Computed values

When F6MgSrV (P-31c) is calculated with r2SCAN+U, the electrons per atom (filled shells, V 3d) is 3.4, the band centre from the valence band top (filled shells, V 3d) is -0.74 eV, the electrons per atom (filled shells, F 2p) is 5.8 and the band centre from the valence band top (filled shells, F 2p) is -6.21 eV.
When TiP-type ZrAs (P63/mmc) is calculated with r2SCAN meta-GGA, the electrons per atom (filled shells, Zr 4d) is 3.1, the band centre from the Fermi level (filled shells, Zr 4d) is -3.06 eV, the electrons per atom (filled shells, As 4s) is 1.5, the band centre from the Fermi level (filled shells, As 4s) is -11.73 eV, the electrons per atom (filled shells, As 4p) is 3.8 and the band centre from the Fermi level (filled shells, As 4p) is -3.80 eV.
When C7H16N2O4S (P-1) is calculated with r2SCAN+rVV10, the electrons per atom (filled shells, N 2p) is 3.1, the band centre from the valence band top (filled shells, N 2p) is -5.82 eV, the electrons per atom (filled shells, S 3p) is 1.4 and the band centre from the valence band top (filled shells, S 3p) is -6.97 eV.
When B2K3O6Y (P-3m1) is calculated with r2SCAN meta-GGA, the electrons per atom (filled shells, K 3p) is 6.0, the band centre from the valence band top (filled shells, K 3p) is -12.54 eV, the electrons per atom (filled shells, Y 4d) is 1.2, the band centre from the valence band top (filled shells, Y 4d) is -3.24 eV, the electrons per atom (filled shells, B 2p) is 1.1 and the band centre from the valence band top (filled shells, B 2p) is -4.22 eV.
When LaNiIrSn2 (P4/nmm) is calculated with r2SCAN meta-GGA, the electrons per atom (filled shells, La 5d) is 2.2, the band centre from the Fermi level (filled shells, La 5d) is -2.57 eV, the electrons per atom (filled shells, La 4f) is 0.2, the band centre from the Fermi level (filled shells, La 4f) is -1.77 eV, the electrons per atom (filled shells, Ni 3d) is 8.9 and the band centre from the Fermi level (filled shells, Ni 3d) is -1.85 eV.
We ran r2SCAN meta-GGA on NbW14Mo (Cmmm) and found that its electrons per atom (filled shells, Nb 4d) is 4.3, its band centre from the Fermi level (filled shells, Nb 4d) is -2.81 eV, its electrons per atom (filled shells, W 5d) is 4.9, its band centre from the Fermi level (filled shells, W 5d) is -3.11 eV, its electrons per atom (filled shells, Mo 4d) is 5.2 and its band centre from the Fermi level (filled shells, Mo 4d) is -3.00 eV.
We ran r2SCAN+U on Mn3Cr3Nb2O16 (P1) and found that its electrons per atom (filled shells, O 2p) is 4.9 and its band centre from the valence band top (filled shells, O 2p) is -3.58 eV.
We ran r2SCAN+rVV10 on CsBi3Se5 (Pnma) and found that its electrons per atom (filled shells, Cs 5p) is 6.0, its band centre from the valence band top (filled shells, Cs 5p) is -8.07 eV, its electrons per atom (filled shells, Bi 6s) is 2.0, its band centre from the valence band top (filled shells, Bi 6s) is -10.06 eV, its electrons per atom (filled shells, Bi 6p) is 2.3 and its electrons per atom (filled shells, Se 4p) is 4.7.
We ran r2SCAN meta-GGA on Ni5Pt4Cu4 (I4/m) and found that its electrons per atom (filled shells, Ni 3d) is 8.8, its band centre from the Fermi level (filled shells, Ni 3d) is -2.03 eV, its electrons per atom (filled shells, Pt 5d) is 9.1, its band centre from the Fermi level (filled shells, Pt 5d) is -3.55 eV, its electrons per atom (filled shells, Cu 3d) is 9.8 and its band centre from the Fermi level (filled shells, Cu 3d) is -2.65 eV.
When BCdHO3 (P2_1/c) is calculated with r2SCAN meta-GGA, the electrons per atom (filled shells, O 2p) is 5.1 and the band centre from the valence band top (filled shells, O 2p) is -3.11 eV.
When AlCdF6Tl (Imma) is calculated with r2SCAN meta-GGA, the electrons per atom (filled shells, Al 3p) is 0.5, the band centre from the valence band top (filled shells, Al 3p) is -4.05 eV, the electrons per atom (filled shells, F 2p) is 5.7 and the band centre from the valence band top (filled shells, F 2p) is -2.45 eV.
When HfNi2Ta3 (Fmm2) is calculated with r2SCAN meta-GGA, the electrons per atom (filled shells, Hf 5d) is 3.2, the band centre from the Fermi level (filled shells, Hf 5d) is -2.24 eV, the electrons per atom (filled shells, Ta 5d) is 4.0, the band centre from the Fermi level (filled shells, Ta 5d) is -2.09 eV, the electrons per atom (filled shells, Ni 3d) is 8.7 and the band centre from the Fermi level (filled shells, Ni 3d) is -2.76 eV.
When SbSeBr (Pnma) is calculated with r2SCAN+rVV10, the electrons per atom (filled shells, Sb 5s) is 1.9, the band centre from the valence band top (filled shells, Sb 5s) is -8.02 eV, the electrons per atom (filled shells, Sb 5p) is 2.4, the electrons per atom (filled shells, Se 4p) is 4.3, the band centre from the valence band top (filled shells, Se 4p) is -2.48 eV and the electrons per atom (filled shells, Br 4p) is 5.4.
We ran r2SCAN meta-GGA on GaMg6Pd3 (Cmc2_1) and found that its electrons per atom (filled shells, Pd 4d) is 9.7, its band centre from the Fermi level (filled shells, Pd 4d) is -3.18 eV, its electrons per atom (filled shells, Ga 4s) is 1.7, its band centre from the Fermi level (filled shells, Ga 4s) is -6.30 eV, its electrons per atom (filled shells, Ga 4p) is 3.4 and its band centre from the Fermi level (filled shells, Ga 4p) is -2.61 eV.
When Rb2ThUN4 (P2/m) is calculated with r2SCAN meta-GGA, the electrons per atom (filled shells, Rb 4p) is 5.9, the band centre from the valence band top (filled shells, Rb 4p) is -11.97 eV, the electrons per atom (filled shells, Th 6d) is 1.8, the band centre from the valence band top (filled shells, Th 6d) is -2.33 eV, the electrons per atom (filled shells, Th 5f) is 0.7 and the band centre from the valence band top (filled shells, Th 5f) is -1.31 eV.
When F7Fr2Re (C2/c) is calculated with r2SCAN meta-GGA, the electrons per atom (filled shells, Re 5d) is 4.0, the band centre from the valence band top (filled shells, Re 5d) is -4.83 eV, the electrons per atom (filled shells, F 2p) is 5.6 and the band centre from the valence band top (filled shells, F 2p) is -4.68 eV.